{"formula": "Cu2SiTe3", "sg": "Cm", "xc": "DFT (PBEsol)", "volume [Å³/atom]": 25}
{"formula": "Rh2IrAl3", "sg": "P4/mmm", "xc": "rMS-RPBEl", "remark": "doubtful: it includes the strain energy of another functional's geometry", "formation energy [eV/atom]": -1.1}
{"formula": "MgHg4STe4", "sg": "Imm2", "case": "-3% axial strain along [001] at fixed cross-section", "xc": "PBEsol+D3", "energy relative to the unstrained cell [meV/atom]": 4.629, "uniaxial stress, positive in tension [GPa]": -1.627}
{"formula": "CuRh3", "sg": "P4/mmm", "xc": "DFT (LDA)", "density of states within about 0.2 eV of the Fermi level [states/eV per atom]": 1.053, "mean Fermi velocity [10⁵ m/s]": 3.776}